compound & space group & system & method & remark & E_a,eff(V_Sc, 300 °C), formation plus migration [eV] & Q_2V,eff at 300 °C (E_f,2V + E_m,2V) [eV] \\
\hline
Al3Sc & Pm-3m & 0.2 at.% excess Sc & PBEsol + dilute-defect thermodynamics & the same calculation in r2SCAN missed its lab check on diffusion in compounds; a lower path may exist & 6.06 & 5.23 \\